Calculated properties

| formula | space group | theory | cell volume per atom [Å³ per atom] |
|---|---|---|---|
| Ca3Mg7Al2 | R-3m | DFT (r2SCAN) | 25.8 |
| AsEuNa₃Sb₂Sr₂ | #38 | r2SCAN+rVV10 | 29.6 |
| CrGeHf | #189 | DFT (r2SCAN) | 16.4 |
| Ag₅LaS₄ | #12 | DFT (r2SCAN) | 22.2 |
| C₁₂H₁₃CdI₂N₅ | #2 | r2SCAN+rVV10 | 12.3 |
| Ga₂InSr₄ | #166 | DFT (r2SCAN) | 34.8 |
| BiPd₂ | #63 | DFT (r2SCAN) | 18.6 |
| Ca2Ir4InGe3 | P-4m2 | DFT (r2SCAN) | 18.7 |